At the DFT (r2SCAN) level, GaAl3N2P2 (Pm) (+3% uniaxial strain along [001]) shows a distance from phosphorus to the furthest atom in its first coordination sphere of 2.409 angstrom and an avg. transverse strain ε_T of -0.733 %. According to DFT (r2SCAN), orthorhombic Be2PN3 (Cmc2_1, #36) (at 2.5 GPa) has a distance from phosphorus to the furthest atom in its first coordination sphere of 1.697 angstrom and a change in cell volume of -1.053 %. At the DFT (r2SCAN) level, orthorhombic Nb8AsP7 (Cmm2, #35) (at 3 GPa) shows a distance from phosphorus to the furthest atom in its first coordination sphere of 2.553 angstrom and a change in cell volume of -1.524 %. According to DFT (r2SCAN), monoclinic Rb2PdAsP (P2_1/m, #11) (+2.4% biaxial strain in the (001) plane) has a distance from phosphorus to the furthest atom in its first coordination sphere of 2.404 angstrom and a perpendicular strain ε_⊥ along the (001) normal of -2.821 %.